DFT results

When tetrakis(dimethylamido)hafnium adsorbed on a full inhibitor layer of 3-hexyne (bound by hexyne + H* → C6H11*; 2.5 per nm²) on amorphous HfO2 with 6.7 OH per nm² (1.19 nm² cell) is calculated with optB88-vdW//r2SCAN+rVV10 (remark: not checked against measurements; one patch of a glass that a learned potential made), the energy of molecular adsorption, with negative values meaning bound is -1.02 eV.